[r2SCAN] indium zinc oxide (amorphous, 5 In per 1 Zn), In atom (bonded to 6 O; 2.94 Å from the defect) at interstitial H (charge -1; as H on metal; nearest metals In at 1.8 Å, Zn at 1.9 Å, In at 2.8 Å, Zn at 2.9 Å and In at 2.9 Å) (remark: such values missed their lab check, which had only other elements; a learned potential made the glass; usually not the lowest form at this charge): ¹¹⁵In C_Q = 201 MHz, EFG asymmetry parameter η = 0.42
[HSE06 on r2SCAN geometries] indium gallium oxide (amorphous, 2 In per 1 Ga), In atom (bonded to 6 O; 3.39 Å from the defect) at an O vacancy (charge +2; the missing O was bonded to 3 In; nearest metals In at 2.2 Å, In at 2.3 Å, In at 2.5 Å, In at 3.4 Å and In at 3.4 Å) (remark: such values missed their lab check, which had only other elements; a learned potential made the glass): ¹¹⁵In C_Q = 208 MHz
[HSE06 on r2SCAN geometries] amorphous In-Zn oxide (In:Zn = 2:1), In atom (bonded to 4 O and 1 H; to 5 O without the defect; 1.92 Å from the defect) at an O vacancy holding one H (charge -1; as H on metal; the missing O was bonded to 2 In and 2 Zn; nearest metals Zn at 1.8 Å, In at 1.8 Å, Zn at 2.3 Å, In at 2.3 Å and Zn at 3.3 Å) (remark: such values missed their lab check, which had only other elements; a learned potential made the glass; the structure isn't a minimum in HSE06; it may ionize in a larger cell; metals trap two of the electrons, and in HSE06 such forms are almost never as stable as charge +1): ¹¹⁵In C_Q = 278 MHz
[LAK on r2SCAN geometries] amorphous In-Ga-Zn-O (In:Ga:Zn = 3:1:1), In atom (bonded to 5 O; 3.82 Å from the defect) at an O vacancy (charge 0; the missing O was bonded to 2 In, 1 Ga and 1 Zn; nearest metals Ga at 1.4 Å, In at 2.0 Å, In at 2.2 Å, Zn at 2.6 Å and Ga at 3.2 Å) (remark: such values missed their lab check, which had only other elements; a learned potential made the glass; it may ionize in a larger cell; the sign means little, as η is near 1): ¹¹⁵In C_Q = 292 MHz
[r2SCAN] amorphous In-Ga-Zn-O (In:Ga:Zn = 3:2:1), In atom (bonded to 6 O; 3.77 Å from the defect) at an O vacancy holding one H (charge -1; as H on metal; the missing O was bonded to 1 In, 1 Ga and 2 Zn; nearest metals Ga at 1.8 Å, Zn at 1.8 Å, In at 2.4 Å, Zn at 2.4 Å and Ga at 2.6 Å) (remark: such values missed their lab check, which had only other elements; a learned potential made the glass; it may ionize in a larger cell; metals trap two of the electrons, and in HSE06 such forms are almost never as stable as charge +1): ¹¹⁵In C_Q = 256 MHz, EFG asymmetry parameter η = 0.81
[LAK on r2SCAN geometries] amorphous In-Ga-Zn-O (In:Ga:Zn = 2:1:1), In atom (bonded to 5 O; to 6 O without the defect; 2.16 Å from the defect) at an O vacancy (charge 0; the missing O was bonded to 1 In, 2 Ga and 1 Zn; nearest metals Ga at 1.6 Å, Ga at 1.6 Å, In at 2.2 Å, Zn at 2.4 Å and In at 3.7 Å) (remark: such values missed their lab check, which had only other elements; a learned potential made the glass; the sign means little, as η is near 1): ¹¹⁵In C_Q = -204 MHz
[LAK on r2SCAN geometries] indium gallium oxide (amorphous, 1 In per 1 Ga), In atom (bonded to 6 O; 3.60 Å from the defect) at an O vacancy (charge +2; the missing O was bonded to 2 In and 1 Ga; nearest metals In at 2.3 Å, In at 2.4 Å, Ga at 3.3 Å, In at 3.4 Å and In at 3.6 Å) (remark: such values missed their lab check, which had only other elements; a learned potential made the glass): ¹¹⁵In C_Q = 175 MHz
[LAK on r2SCAN geometries] indium gallium oxide (amorphous, 3 In per 1 Ga), In atom (bonded to 6 O; 3.67 Å from the defect) at an O vacancy with one H 3.6 Å away (charge -1; as H on metal; the missing O was bonded to 3 In and 1 Ga; the metals nearest to the vacant site are Ga at 1.3 Å, In at 1.7 Å, In at 2.6 Å, In at 2.6 Å and In at 3.7 Å) (remark: such values missed their lab check, which had only other elements; a learned potential made the glass; metals trap two of the electrons, and in HSE06 such forms are almost never as stable as charge +1; the sign means little, as η is near 1): ¹¹⁵In C_Q = 151 MHz
[r2SCAN] amorphous In-Ga-Zn oxide (In:Ga:Zn = 10:1:1), In atom (bonded to 6 O; 3.68 Å from the defect) at interstitial H (charge -1; as H on metal; nearest metals In at 1.7 Å, In at 2.0 Å, In at 3.1 Å, In at 3.5 Å and Ga at 3.7 Å) (remark: such values missed their lab check, which had only other elements; a learned potential made the glass; usually not the lowest form at this charge): ¹¹⁵In C_Q = 175 MHz, EFG asymmetry parameter η = 0.51
[r2SCAN] amorphous In-Ga-Zn-O (In:Ga:Zn = 3:1:2), In atom (bonded to 5 O and 1 H; to 6 O without the defect; 2.25 Å from the defect) at an O vacancy holding two H (charge 0; as two H on metals; the missing O was bonded to 4 In; nearest metals In at 2.1 Å, In at 2.2 Å, In at 2.5 Å, In at 2.5 Å and Ga at 3.6 Å) (remark: such values missed their lab check, which had only other elements; a learned potential made the glass; the sign means little, as η is near 1): ¹¹⁵In C_Q = -158 MHz, EFG asymmetry parameter η = 0.91
[HSE06 on r2SCAN geometries] indium zinc oxide (amorphous, 1 In per 1 Zn), In atom (with a share of the trapped electrons; neighbours O at 2.08, 2.14, 2.31 and 2.39 Å; nearest metal Zn at 2.51 Å; 3.5 Å from the defect) at interstitial H (charge -1; as a hydroxyl; nearest metals Zn at 2.5 Å, In at 2.6 Å, In at 2.8 Å, Zn at 2.8 Å and In at 3.5 Å) (remark: such values missed their lab check, which had only other elements; a learned potential made the glass; it may ionize in a larger cell; metals trap two of the electrons, and in HSE06 such forms are almost never as stable as charge +1; includes a lasting rearrangement of the glass): ¹¹⁵In C_Q = -403 MHz, EFG asymmetry parameter η = 0.23
[HSE06 on r2SCAN geometries] amorphous InGaZnO4 quenched at 3 K/ps, In atom (with a share of the trapped electrons; neighbours O at 2.05, 2.20 and 2.29 Å; H at 1.79 Å; nearest metal In at 2.85 Å; 1.79 Å from the defect) at an O vacancy with one H 2.9 Å away (charge -1; as H on metal; the missing O was bonded to 3 In; the metals nearest to the vacant site are In at 1.9 Å, In at 1.9 Å, In at 2.0 Å, Zn at 2.9 Å and Ga at 3.5 Å) (remark: such values missed their lab check, which had only other elements; a learned potential made the glass; metals trap two of the electrons, and in HSE06 such forms are almost never as stable as charge +1; includes a lasting rearrangement of the glass): ¹¹⁵In C_Q = 220 MHz, EFG asymmetry parameter η = 0.68
[r2SCAN] amorphous In-Ga-Zn oxide (In:Ga:Zn = 5:1:3), In atom (bonded to 5 O; 2.92 Å from the defect) at two interstitial H from a split H2 (charge 0; as one H on metal and a hydroxyl; the metals nearest to either H are Zn at 1.7 Å, Zn at 2.0 Å, In at 2.5 Å, In at 2.6 Å and In at 2.6 Å) (remark: such values missed their lab check, which had only other elements; a learned potential made the glass): ¹¹⁵In C_Q = -230 MHz, EFG asymmetry parameter η = 0.48
[HSE06 on r2SCAN geometries] amorphous In-Ga-Zn oxide (In:Ga:Zn = 2:1:3), In atom (bonded to 5 O and 1 H; to 6 O without the defect; 2.04 Å from the defect) at an O vacancy holding one H (charge +1; as H on metal; the missing O was bonded to 4 In; nearest metals In at 2.1 Å, In at 2.2 Å, In at 2.4 Å, In at 2.7 Å and Zn at 3.0 Å) (remark: such values missed their lab check, which had only other elements; a learned potential made the glass): ¹¹⁵In C_Q = -247 MHz
[HSE06 on r2SCAN geometries] amorphous In-Ga-Zn-O (In:Ga:Zn = 1:1:4), In atom (bonded to 5 O; to 6 O without the defect; 3.49 Å from the defect) at interstitial H (charge -1; as a hydroxyl; nearest metals Zn at 2.4 Å, Ga at 2.6 Å, Zn at 2.6 Å, Ga at 2.7 Å and Zn at 2.8 Å) (remark: such values missed their lab check, which had only other elements; a learned potential made the glass; the structure isn't a minimum in HSE06; it may ionize in a larger cell; metals trap two of the electrons, and in HSE06 such forms are almost never as stable as charge +1; includes a lasting rearrangement of the glass): ¹¹⁵In C_Q = 407 MHz
[r2SCAN] amorphous In-Ga-Zn-O (In:Ga:Zn = 4:1:1), In atom (bonded to 5 O at 2.02 to 2.36 Å), defect-free, quenched sample 6 (remark: such values missed their lab check, which had only other elements; a learned potential made the glass; the sign means little, as η is near 1): ¹¹⁵In C_Q = -249 MHz, EFG asymmetry parameter η = 0.92